Calculated properties

SevenNet-l3i5 (machine-learned potential) run on GeMnPt (P6_3/mmc, #194) finished: elastic stiffness coefficient c44 = 15.63 GPa, Poisson's ratio νH in the Hill approximation = 0.439, isotropic aggregate VP = 3.286 km/s, polycrystalline shear wave velocity = 1.080 km/s, elastic Debye temperature θD = 147.5 K
SevenNet-l3i5 (machine-learned potential) run on Ni7V (I4/mmm, #139) finished: elastic stiffness coefficient c44 = 106.0 GPa, Poisson's ratio νH in the Hill approximation = 0.345, isotropic aggregate VP = 5.875 km/s, polycrystalline shear wave velocity = 2.859 km/s, elastic Debye temperature θD = 430.5 K
PET-OMAD-S (machine-learned potential) run on CdAlPS (R3m) finished: elastic stiffness coefficient c44 = 25.97 GPa, Poisson's ratio νH in the Hill approximation = 0.318, isotropic aggregate VP = 5.412 km/s, polycrystalline shear wave velocity = 2.795 km/s, elastic Debye temperature θD = 331.6 K
SevenNet-l3i5 (machine-learned potential) run on IrNi6 (R-3m) finished: elastic stiffness coefficient c44 = 75.01 GPa, Poisson's ratio νH in the Hill approximation = 0.323, isotropic aggregate VP = 5.606 km/s, polycrystalline shear wave velocity = 2.868 km/s, elastic Debye temperature θD = 422.6 K
SevenNet-l3i5 (machine-learned potential) run on Fe7Mn3Ni2Pd2 (P4mm, #99) finished: elastic stiffness coefficient c44 = 100.2 GPa, Poisson's ratio νH in the Hill approximation = 0.341, isotropic aggregate VP = 5.444 km/s, polycrystalline shear wave velocity = 2.675 km/s, elastic Debye temperature θD = 393.8 K
DFT (PBEsol) run on PRhRu (F-43m, #216) finished: elastic stiffness coefficient c44 = 42.48 GPa, Poisson's ratio νH in the Hill approximation = 0.363, isotropic aggregate VP = 6.208 km/s, polycrystalline shear wave velocity = 2.879 km/s, elastic Debye temperature θD = 401.9 K
PET-MAD-S 1.6 (machine-learned potential) run on ordered Sn0.4Ge0.6Se0.6Te0.4 (R-3m, #166) finished: elastic stiffness coefficient c44 = 43.22 GPa, Poisson's ratio νH in the Hill approximation = 0.253, isotropic aggregate VP = 3.887 km/s, polycrystalline shear wave velocity = 2.234 km/s, elastic Debye temperature θD = 249.0 K
PET-OMat-S (machine-learned potential) run on Sc3Mn2Ag (P4/mmm) finished: elastic stiffness coefficient c44 = 47.55 GPa, Poisson's ratio νH in the Hill approximation = 0.280, isotropic aggregate VP = 4.394 km/s, polycrystalline shear wave velocity = 2.430 km/s, elastic Debye temperature θD = 306.7 K